{"compound": "proton-coupled electron transfer [WO(OH)2(H2O)3]⁺ + e⁻ + H⁺ → [W(OH)3(H2O)3]⁺ in water", "method": "PBE0-D3(BJ)/SMD//B3LYP-D4 with 12 explicit outer waters", "remark": "the method's mean absolute error on like measurements is 0.19 V", "standard redox potential (vs. SHE) [V]": -0.77}
{"compound": "aqueous half-reaction [SbOCl2(OH)3]²⁻ + 2 H⁺ + 2 e⁻ ⇌ [SbCl2(OH)3]²⁻ + H2O", "method": "DLPNO-CCSD(T)/CBS//B3LYP-D4 plus ωB97M-V/SMD solvation with no outer waters", "remark": "the same calculation in ωB97M-V/SMD missed its lab check; the method's mean absolute error on like measurements is 0.29 V", "standard redox potential (vs. SHE) [V]": 0.90}
{"compound": "aqueous half-reaction [CuF3(H2O)]⁻ + e⁻ ⇌ [CuF3]²⁻ + H2O", "method": "r2SCAN-D4/SMD//B3LYP-D4 with no outer waters and a literature proton hydration energy", "remark": "the same calculation in ωB97M-V/SMD missed its lab check; the method's mean absolute error on like measurements is 0.26 V", "standard redox potential (vs. SHE) [V]": -0.78}
{"compound": "aqueous half-reaction [SnF(OH)5]²⁻ + 2 H⁺ + 2 e⁻ ⇌ [SnF(OH)3]²⁻ + 2 H2O", "method": "PBE0-D3(BJ)/SMD//B3LYP-D4 with no outer waters", "remark": "the same calculation in ωB97M-V/SMD missed its lab check; the method's mean absolute error on like measurements is 0.38 V", "standard redox potential (vs. SHE) [V]": -0.06}
{"compound": "aqueous half-reaction [Au(OH)3(H2O)] + 2 H⁺ + 2 e⁻ ⇌ [Au(OH)(H2O)] + 2 H2O", "method": "ωB97M-V/SMD//B3LYP-D4 with no outer waters", "remark": "this method missed its lab check; the method's mean absolute error on like measurements is 0.49 V", "standard redox potential (vs. SHE) [V]": 1.35}
{"compound": "the aqueous half-reaction [CoCl3(H2O)3] + e⁻ ⇌ [CoCl3(H2O)3]⁻", "method": "ωB97M-V/C-PCM//B3LYP-D4 with no outer waters and a literature proton hydration energy", "remark": "the same calculation in ωB97M-V/SMD missed its lab check", "standard redox potential (vs. SHE) [V]": 2.19}
{"compound": "aqueous half-reaction [MoO4]²⁻ + 2 H2O + H⁺ + e⁻ ⇌ [MoO(OH)5]²⁻", "method": "ωB97M-V/C-PCM//B3LYP-D4 with no outer waters", "remark": "the same calculation in ωB97M-V/SMD missed its lab check", "standard redox potential (vs. SHE) [V]": -0.77}
{"compound": "aqueous half-reaction [CrO2F2(OH)]⁻ + H2O + 3 H⁺ + 3 e⁻ ⇌ [CrF2(OH)2(H2O)2]⁻", "method": "ωB97M-V/C-PCM//B3LYP-D4 with no outer waters", "remark": "the same calculation in ωB97M-V/SMD missed its lab check", "standard redox potential (vs. SHE) [V]": 1.52}